- AgTeO4 (No. 2): r2SCAN computed least direct gap 0.61 eV, computed band gap with spin-orbit coupling 0.42 eV
- RuSbAs (No. 31): HSE06 computed least direct gap 1.18 eV, computed band gap with spin-orbit coupling 0.72 eV, computed least direct gap with spin-orbit coupling 1.17 eV
- ZnWO3F2 (No. 63): HSE06 computed least direct gap 5.19 eV, computed band gap with spin-orbit coupling 5.05 eV, computed least direct gap with spin-orbit coupling 5.16 eV
- C13H11N3O5 (P21): HSE06 computed least direct gap 3.27 eV, computed band gap with spin-orbit coupling 3.27 eV